Calculated properties

According to PBEsol, the band of the Si-O stretch of OH bonded to Si (mixed with the bend of OH bonded to Si; the highest in wavenumber of 3 such; one mode per cell) at the reacting site after the step O-H* + HfCl4 → O-HfCl3* + HCl on amorphous SiO2 surface with 4.1 OH groups per nm² (cell covering 1.5 square nanometres) (remark: such values missed their lab check in r2SCAN+rVV10; one small patch, and a learned potential made the glass; the product may have lower forms) has a harmonic normal-mode frequency of 1052 1/cm.

According to PBEsol, the band of the symmetric Ge-Si stretch of Si bonded to two Cl and two Ge (mixed with the symmetric Si-Cl stretch of Cl bonded to Si; one mode per cell) at the reacting site after the step SiCl2(g) → SiCl2* (at the two atoms of one dimer (bare Ge and bare Ge)) on otherwise H-terminated Si(001)-2×1 (cell covering 2.4 square nanometres) (remark: the product may have lower forms; less sure, as it couples to atoms that were held) has a harmonic normal-mode frequency of 291 1/cm.

According to r2SCAN, Si on Hf's site next to a vacancy of O in HfO2 (Pca21) (charge +2, at a 3-fold site of O, C1 symmetry, local vibrational mode: the 2nd highest of 2, mainly a stretch of O-Si) (remark: its lab check passed, but had no case like this; the structure may be metastable in r2SCAN; may lie within the host's longitudinal optical band) has a mode frequency (harmonic) of 829 1/cm, an ω_harm (defect ²⁸Si → ³⁰Si) of 820 1/cm and a harmonic frequency ω with an O atom 1.67 Å away from the defect's Si labeled as ¹⁸O instead of ¹⁶O of 814 1/cm.